Q: What does r2SCAN+rVV10 give for Sn4SeS5 (C2/m) (absolute temperature 300 K)?
A: The median speed (heat carriers along the worst direction) is 0.77 km/s and the median lifetime (heat carriers along the worst direction) is 4.4 ps.